Within r2SCAN with broken-symmetry determinants, NV⁻ in diamond is found to have a zero-spin state above the triplet of 0.29 eV. ClV⁺ in 3C-SiC with back Sn+Sn+Sn at (+0.4, −2, −2)% strain was studied in r2SCAN energies of spin-polarised determinants, where its zero-spin state above the triplet equals 0.073 eV.